DFT results

interface model of orthorhombic Hf0.5Zr0.5O2(100) on a-SiO2, Hf atom (bonded to 7 O at 2.04 to 2.29 Å; 2.5 Å from the defect's centre; 1.4 Å into the orthorhombic Hf0.5Zr0.5O2 from the interface) at an O vacancy (charge +2; 0.7 Å into the amorphous SiO2 from the interface) in a stack
functional: HSE06 ΔSCF
remark: atoms' shifts narrowly missed their lab check; one small model of the interface; the alloy is an ordered stand-in; atoms move off their sites; the frozen core made Hf's shifts 21% too large in test molecules
core-level Hf 4f binding-energy shift (relative to the mean line inside the orthorhombic Hf0.5Zr0.5O2 without the defect): 0.72 eV

HfO2 (monoclinic, (001) orientation) on SiO2 (amorphous), Hf atom (bonded to 6 O at 2.00 to 2.67 Å and 1 H at 2.15 Å; bonded to the added H; 1.2 Å into the monoclinic HfO2 from the interface) at an O vacancy with added 2 H (charge +2; 0.1 Å into the monoclinic HfO2 from the interface) in a stack
functional: PBEsol ΔSCF on HSE06 geometries
remark: atoms' shifts narrowly missed their lab check; one small model of the interface; the frozen core made Hf's shifts 21% too large in test molecules
defect-induced shift in the Hf 4f binding energy of the same atom: 0.66 eV
initial-state part of the defect-induced Hf 4f BE shift (same atom, with vs. without the defect): 0.72 eV
final-state term of ΔE_B(Hf 4f) relative to the same atom in the defect-free model: -0.06 eV

monoclinic HfO2, H–Sn defect pair (H_i–Sn_Hf), charge +1, atom: Hf with 7 O at 2.07 to 2.20 Å and 1 H at 2.39 Å, 2.4 Å from the defect
functional: r2SCAN ΔSCF
remark: such values missed their lab check, which had only other elements; the frozen core may make Hf's shifts 10 to 20% too large
ΔE_B(Hf 4f) relative to the perfect crystal: 0.36 eV
initial-state component of the hafnium 4f XPS chemical shift, referenced to the defect-free host: 0.36 eV
final-state contribution to the Hf 4f core-level shift relative to the perfect crystal: 0.00 eV

GaAs(110) with an overlayer of HfO2, Hf atom (bonded to 6 O at 2.03 to 2.13 Å; 4.1 Å into the amorphous HfO2 from the interface) in a stack
functional: r2SCAN ΔSCF on HSE06 geometries
remark: atoms' shifts narrowly missed their lab check; one small model of the interface; the frozen core made Hf's shifts 21% too large in test molecules
Hf 4f binding energy shift relative to the average inside the amorphous HfO2: -0.29 eV

bilayer of a-HfO2 on top of a-Al2O3, Hf atom (bonded to 5 O at 1.99 to 2.12 Å; 2.4 Å from the defect's centre; 0.4 Å into the amorphous HfO2 from the interface) at an O vacancy (charge 0; 1.9 Å into the amorphous Al2O3 from the interface) in a stack
functional: r2SCAN ΔSCF on HSE06 geometries
remark: atoms' shifts narrowly missed their lab check; one small model of the interface; the frozen core made Hf's shifts 21% too large in test molecules
defect-induced shift in the Hf 4f binding energy of the same atom: -0.40 eV

HfZrO4 (Pc), oxygen divacancy (VO–VO), polar orthorhombic phase, Hf and Zr in alternate (001) planes, charge 0, on the O site with 2 Hf at 2.12 to 2.24 Å and 2 Zr at 2.15 to 2.26 Å, atom: Hf with 5 O at 2.07 to 2.18 Å, 2.1 Å from the defect
functional: r2SCAN ΔSCF
remark: such values missed their lab check, which had only other elements; the frozen core may make Hf's shifts 10 to 20% too large
ΔE_B(Hf 4f) relative to the perfect crystal: -0.92 eV
initial-state component of the hafnium 4f XPS chemical shift, referenced to the defect-free host: -0.30 eV
final-state contribution to the Hf 4f core-level shift relative to the perfect crystal: -0.62 eV

low quartz (SiO2), Hf–C defect pair (HfSi–CSi), charge 0, atom: Hf with 4 O at 1.92 to 1.96 Å, part of the defect
functional: HSE06 ΔSCF on r2SCAN geometries
remark: such values missed their lab check, which had only other elements; the frozen core may make Hf's shifts 10 to 20% too large
Hf 4f XPS chemical shift vs. Hf on the Si site (q = 0): 0.24 eV

InGaZnO4 (P2/m), O–Hf defect pair (O_i–Hf_In), Ga and Zn ordered in rows, charge +1, on the In site with 6 O at 2.17 to 2.23 Å and the O site with 1 Ga at 1.94 Å and 3 In at 2.21 to 2.23 Å, atom: Hf with 7 O at 2.07 to 2.35 Å, part of the defect
functional: HSE06 ΔSCF on r2SCAN geometries
remark: such values missed their lab check, which had only other elements; the frozen core may make Hf's shifts 10 to 20% too large
Hf 4f XPS chemical shift vs. Hf on the Ga site (q = +1): 0.22 eV

HfO2 (amorphous) on WSe2 (monolayer), Hf atom (bonded to 7 O at 1.99 to 2.26 Å; 2.2 Å into the amorphous HfO2 from the interface) in a stack
functional: HSE06 ΔSCF on HSE06+D3(BJ) geometries
remark: atoms' shifts narrowly missed their lab check; one small model of the interface; the frozen core made Hf's shifts 21% too large in test molecules
Hf 4f binding energy shift relative to the average inside the amorphous HfO2: 0.06 eV

a-HfO2 between two TiN(001) contacts (5.2 extra O/nm²), Hf atom (bonded to 6 O at 2.00 to 2.31 Å and 1 F at 2.08 Å; bonded to the added F; 3.2 Å into the amorphous HfO2 from the electrode's outer plane) at interstitial F (2.5 Å into the amorphous HfO2 from the electrode's outer plane) in a stack
functional: PBEsol ΔSCF on r2SCAN geometries
remark: atoms' shifts narrowly missed their lab check; one small model of the interface; the stack has a lower, rebuilt form; includes a wider rearrangement of the stack; atoms move off their sites; the shift's zero is unsure by a few tenths of an eV; the frozen core made Hf's shifts 21% too large in test molecules
ΔE_B(Hf 4f) relative to the mean E_B 3 to 5.5 Å from the metal in amorphous HfO2 without the defect: -0.13 eV
Hf 4f binding energy shift due to initial-state effects, taking as reference the mean line 3 to 5.5 Å from the metal in the defect-free amorphous HfO2 layer: -0.13 eV
Hf 4f final-state shift relative to the mean line of defect-free amorphous HfO2 between 3 and 5.5 Å from the metal: 0.00 eV

HfO2/InAs(001) stack (In-terminated substrate), Hf atom (bonded to 7 O at 1.92 to 2.53 Å; 3.5 Å into the amorphous HfO2 from the interface) in a stack
functional: r2SCAN ΔSCF on HSE06 geometries
remark: atoms' shifts narrowly missed their lab check; one small model of the interface; the frozen core made Hf's shifts 21% too large in test molecules
Hf 4f binding energy shift relative to the average inside the amorphous HfO2: -0.16 eV

bilayer of a-HfO2 on top of a-In2O3, Hf atom (bonded to 6 O at 2.02 to 2.25 Å; 0.6 Å into the amorphous HfO2 from the interface) in a stack
functional: HSE06 ΔSCF
remark: atoms' shifts narrowly missed their lab check; one small model of the interface; the frozen core made Hf's shifts 21% too large in test molecules
Hf 4f binding energy shift relative to the average inside the amorphous HfO2: -0.08 eV

GaN(0001) with an overlayer of HfO2, Hf atom (bonded to 7 O at 2.04 to 2.23 Å; 3.4 Å into the amorphous HfO2 from the interface at the N face (000-1) of GaN) in a stack
functional: r2SCAN ΔSCF on HSE06 geometries
remark: atoms' shifts narrowly missed their lab check; one small model of the interface; the frozen core made Hf's shifts 21% too large in test molecules
Hf 4f binding energy shift relative to the average inside the amorphous HfO2: -0.39 eV

HfSiO4 on (001) silicon, Hf atom (bonded to 6 O at 1.93 to 2.31 Å; 7.0 Å into the amorphous HfSiO4 from the interface) in a stack
functional: HSE06 ΔSCF
remark: atoms' shifts narrowly missed their lab check; one small model of the interface; the frozen core made Hf's shifts 21% too large in test molecules
Hf 4f binding energy shift relative to the average inside the amorphous HfSiO4: -0.69 eV

amorphous HfO2 film between (0001)-oriented ruthenium electrodes, Hf atom (bonded to 6 O at 2.01 to 2.36 Å and 1 Ru at 2.86 Å; 2.7 Å into the amorphous HfO2 from the electrode's outer plane) in a stack
functional: PBEsol ΔSCF on r2SCAN geometries
remark: atoms' shifts narrowly missed their lab check; one small model of the interface; the stack has a lower, rebuilt form; the shift's zero is unsure by a few tenths of an eV; the frozen core made Hf's shifts 21% too large in test molecules
Hf 4f binding energy shift relative to the average in amorphous HfO2 at 3 to 5.5 Å from the metal: -0.30 eV
initial-state Hf 4f binding-energy shift, referenced to the average in the a-HfO2 at 3–5.5 Å from the metal: 0.05 eV
total minus initial-state Hf 4f core-level shift (both relative to the mean line in amorphous HfO2 at 3 to 5.5 Å from the metal): -0.35 eV